Li2TaNbSe6 (R3) by PW91 → calculated direct gap E_g,dir 0.471 eV